Calculated properties

Sc$_6$CuAg$_5$ (Immm, no. 71) / r2SCAN / formation enthalpy -0.3 eV per atom
Fe(VO)2(PO4)2 (P21/c) / r²SCAN+U / electron DOS mass m$_{de}$ 12 m_0 / N$_C$ (300 K) 1e+21 cm⁻³ / energy separation to the next conduction band of the same spin 0.00 eV / density of states effective mass of holes 15 m_0 / effective density of states in the valence band at 300 K 1.5e+21 cm⁻³ / splitting between the top valence band and the next same-spin band 0.00 eV
Y5ZnS4 (I4/m) / r2SCAN / V$_{zz}$(Zn) -0.92 ×10²¹ V/m² / Zn quadrupolar asymmetry parameter η$_Q$ 0.00 / Zn NQCC (absolute value) 2.73 MHz / Zn NQR frequency ν$_{NQR}$ (highest line) 0.818 MHz / V$_{zz}$(S) -0.95 ×10²¹ V/m² / S quadrupolar asymmetry parameter η$_Q$ 0.77
Ca2RhCuGa (Imm2) / r2SCAN / Ca-3d N(E$_F$) per eV per Ca atom 0.26 / Rh-4d N(E$_F$) per eV per Rh atom 0.46 / Cu-3d N(E$_F$) per eV per Cu atom 0.075 / Ga-4s N(E$_F$) per eV per Ga atom 0.039 / Ga-4p N(E$_F$) per eV per Ga atom 0.74
Cu2Ag2Au5 (C2/m) / r2SCAN / free-carrier plasma frequency 7.37 eV / r.m.s. Fermi speed 11.1 ×10⁵ m/s / product of resistivity and mean free path 10.5 ×10⁻¹⁶ Ω m² / minimum plasma frequency 6.85 eV / largest intraband plasma frequency 7.71 eV / ρλ along the most favorable axis 9.62 ×10⁻¹⁶ Ω m²
Ta$_6$SnSb (Pm$\bar{3}$, no. 200) / r2SCAN / stiffness coefficient c$_{11}$ 361 GPa / stiffness coefficient c$_{12}$ 114 GPa / stiffness coefficient c$_{44}$ 50.0 GPa
Am$_2$CmN$_3$ (P$\bar{3}$m1, no. 164) / r2SCAN / volume per atom 16 Å^3/atom
Ba$_3$TeSe$_2$ (P$\bar{3}$m1, no. 164) / r²SCAN+rVV10 / mean Bader charge on barium atoms 1.43 e / mean Bader charge on tellurium atoms -1.39 e / mean Bader charge on selenium atoms -1.45 e
C$_{11}$H$_{16}$O$_2$ (P2$_1$, no. 4) / r²SCAN+rVV10 / formation enthalpy -0.2 eV per atom
PtSbP (P213) / r2SCAN / formation enthalpy -0.6 eV per atom
CaIrInSn (C2/m, no. 12) / r2SCAN / mean Bader charge on calcium atoms 1.40 e / mean Bader charge on iridium atoms -1.61 e / mean Bader charge on indium atoms 0.08 e / mean Bader charge on tin atoms 0.14 e
BaCoO$_2$ (P3$_1$21, no. 152) / r²SCAN+U / mean Bader charge on barium atoms 1.53 e / mean Bader charge on cobalt atoms 1.23 e / mean Bader charge on oxygen atoms -1.38 e
Mg$_2$Ag$_2$Ga (C2/m, no. 12) / r2SCAN / K$_0$ 70 GPa
Cs$_2$Pd$_2$NpSe$_4$ (C2/m, no. 12) / r²SCAN+rVV10 / volume per atom 28 Å^3/atom
Sc$_6$Cu$_2$Au (Immm, no. 71) / r2SCAN / total DOS at the Fermi energy calculated with SOC 0.78 per eV per atom
Y$_2$Au$_2$Al (P4/mbm, no. 127) / r2SCAN / V$_{zz}$(Y) 4.30 ×10²¹ V/m² / Y quadrupolar asymmetry parameter η$_Q$ 0.47 / V$_{zz}$(Al) 1.27 ×10²¹ V/m² / Al quadrupolar asymmetry parameter η$_Q$ 0.00 / Al NQCC (absolute value) 4.50 MHz / Al NQR frequency ν$_{NQR}$ (highest line) 1.35 MHz